the 180-degree domain wall lying in (100) in ferroelectric Pca21 ZrO2 (with the tetragonal pattern reversed and the polar layers in register) was studied in LDA on r2SCAN+rVV10 geometries (remark: not checked against measurements), where its domain wall formation energy (DWE) equals 248.9 mJ/m² and its domain-wall migration barrier for a one-step shift of the whole wall, with O staying in its cation tetrahedron equals 788.7 mJ/m².

Within r2SCAN+rVV10//rev-vdW-DF2, SiBr4 adsorbed on the Si-terminated Mo5Si3(110) surface (remark: the same calculation in rev-vdW-DF2 missed its lab check) is found to have an adsorption energy (negative values indicate binding) of -0.53 eV and a formation energy relative to HBr(g), SiH4(g) and H2(g) of -3.67 eV.